DFT results

* orthorhombic Y6MgPd2 in Immm, no. 71: r²SCAN plasma frequency 1.59 eV, rms Fermi velocity 1.68 ×10⁵ m/s, resistivity times mean free path 36.2 ×10⁻¹⁶ Ω m², lowest plasma frequency 1.31 eV, highest plasma frequency 1.92 eV, resistivity times mean free path along best axis 26.6 ×10⁻¹⁶ Ω m²